Task: estimate the SCAN result for CdPbSSe (space group P3m1) (+1% uniaxial deformation along [11-20], cell otherwise fixed).
Answer: theoretical band gap 0.80 eV

Q: What does vdW-DF give for AlGaIn₂As₄ (space group Pm) (+1% biaxial strain parallel to (001))?
A: The theoretical band gap is 0.00 eV.

Task: estimate the r2SCAN result for α-SnCN2H5I3 (space group Amm2).
Answer: theoretical band gap 0.96 eV

Q: What does HSE06@PBE give for kyanite (Al2SiO5) (space group P-1)?
A: The theoretical band gap is 7.30 eV.
In experiments on it, the band gap is 9.4 eV (kyanite, 300 K, normal-incidence specular reflectance).